Simulation summary

With HSE06 on r²SCAN+rVV10 geometries, we obtain for a Pca2_1 Hf₀.₅Zr₀.₅O₂ (011) slab in vacuum (8 cation layers) (c-axis polarization, plane-by-plane Hf/Zr alternation, top and bottom each with 1 NH in place of O per 37 Å² cell) (remark: not checked against measurements) an energy of the crystal that it was cut from relative to the bulk monoclinic (P21/c) phase of 66.5 meV per cation.